DFT results

Within r2SCAN+rVV10, KBeCl3 (C2/m) is found to have a 44 component of the elastic stiffness tensor in Voigt notation of 12.6 GPa, a 55 component of the elastic stiffness tensor in Voigt notation of 8.6 GPa, a 66 component of the elastic stiffness tensor in Voigt notation of 12.4 GPa, a 15 component of the elastic stiffness tensor in Voigt notation of 2.5 GPa, a 25 component of the elastic stiffness tensor in Voigt notation of -0.5 GPa and a 35 component of the elastic stiffness tensor in Voigt notation of 3.0 GPa.

Y4AgAl3 (P4/mmm) was studied in r²SCAN, where its unscreened free-electron (Drude) plasma energy equals 2.95 eV, its minimum unscreened plasma energy over polarizations equals 2.49 eV, its lowest plasmon energy equals 12.96 eV, its localised surface plasmon Q factor (−ε_1/ε_2) for 633 nm light equals 0.10, its absorptance averaged over the solar spectrum in the opaque limit equals 43 % and its visible light transmission (VLT) through a 10 nm film equals 20 %.